Calculated properties

With r2SCAN+rVV10, we obtain for ZrNiBa₂S₅ in Cmc2₁ (at 300 K) a median heat-carrier MFP of 21 nm, a median group velocity v_g of the heat carriers of 2.0 km/s and a thermal-conductivity-weighted median phonon lifetime of 9.8 ps.
Calculations on p-type carriers in AlCuTeS in I2₁2₁2₁ with HSE06+SOC yield a S (600 K, doping 1e+18 cm⁻³) of 661 μV K⁻¹, a S (600 K, doping 1e+19 cm⁻³) of 467 μV K⁻¹, a S (600 K, doping 1e+20 cm⁻³) of 297 μV K⁻¹ and a S (600 K, doping 1e+21 cm⁻³) of 152 μV K⁻¹.